First-principles data

When bare In0.5Ga0.5As(110) is calculated with r²SCAN on r²SCAN+rVV10 geometries (remark: the alloy is an ordered stand-in), the optical dielectric constant ε∞ at the center of a thin slab, perpendicular to the surface is 12.1.

When low-cristobalite SiO2(101) covered with NH2 at an areal density of 4.9 nm⁻² is calculated with r²SCAN on r²SCAN+rVV10 geometries (remark: one of several forms of this termination; the surface is metastable, as it has a lower form), the optical dielectric constant ε∞ at the center of a thin slab, perpendicular to the surface is 2.2.

We ran r²SCAN on r²SCAN+rVV10 geometries on hydroxylated tetragonal SrTiO3(001), SrO-ended, with 3.3 OH that bridge two Sr and 3.3 lattice OH per nm² (remark: the real surface's full reconstruction is left out; the surface is metastable, as it has a lower form) and found that its optical dielectric constant ε∞ at the center of a thin slab, perpendicular to the surface is 5.4.

When amorphous InGaZnO4 (cooled at 270 K/ps) is calculated with r²SCAN (remark: a learned potential made the glass), the optical dielectric constant is 3.99 and the density is 5.75 g/cm³.